First-principles data

Formula & System & Method & Remark & Result \\
\hline
N dangling bond (backed by three Ga) near the interface of Al$_{2}$O$_{3}$ on GaN(0001) & 1.1 Å into the GaN from interface 2, the N face, (000-1), of GaN against Al2O3, total charge +1, reaction: among the atoms of N-H + H on an anion, a step that breaks N-H, Al-O, Al-O, Al-O and O-H and forms N-H, Al-O, O-Al, Al-O and O-H & HISS & one path at one site in one model; not checked against measurements & energy of the initial state relative to the neutral dangling bond alone, H2 in the gas and a hole at the valence edge of GaN -3.98 eV; energy of the final state relative to the neutral dangling bond alone, H2 in the gas and a hole at the valence edge of GaN -4.25 eV \\
N-Ga3 dangling bond near the polar GaN/Si3N4 interfaces & 1.0 Å into the GaN from interface 2, the N face, (000-1), of GaN against Si3N4, total charge +1, reaction: N-H + H on an anion → bare N + H2 & hybrid DFT (HSE06) & one path at one site in one model; the bonds that change differ from those named; the H2 is bound to the site; the path dips below its start; a lower spin state wasn't relaxed; not checked against measurements & energy of the initial state relative to the neutral dangling bond alone, H2 in the gas and a hole at the valence edge of GaN -5.28 eV \\